First-principles data

Q: What does r2SCAN on HSE06 geometries give for a substitutional Mo dopant in diamond cubic Si in #227 (charge 0, spin 1, about Td symmetry, nucleus: Mo with 4 Si at 2.44 to 2.45 Å, part of the defect and with the most spin) (remark: not checked against measurements)?
A: The quadrupole coupling constant e²qQ/h of ⁹⁵Mo is 0.00 MHz.

Task: estimate the DD-PBE0 on HSE06 geometries result for interstitial Mo in monoclinic HfO₂ in #14 (charge +1, spin 1/2, about C1 symmetry, nucleus: Mo with 6 O at 2.10 to 2.23 Å and 3 Hf at 2.58 to 2.70 Å, part of the defect and with the most spin) (remark: not checked against measurements).
Answer: quadrupole coupling constant e²qQ/h of ⁹⁵Mo 5.12 MHz